{"compound": "MnCuCs2Se4", "space_group": "#70", "method": "r2SCAN+rVV10", "mean Bader basin volume (Cs) [Å³]": 37.8, "mean Bader basin volume (Cu) [Å³]": 14.4, "mean Bader basin volume (Mn) [Å³]": 11.8, "mean Bader basin volume (Se) [Å³]": 36.4}
{"compound": "Hf3Ni4Bi2Sb2", "space_group": "I-42m", "method": "r2SCAN meta-GGA", "mean Bader basin volume (Hf) [Å³]": 14.9, "mean Bader basin volume (Ni) [Å³]": 16.6, "mean Bader basin volume (Bi) [Å³]": 27.9, "mean Bader basin volume (Sb) [Å³]": 28.9}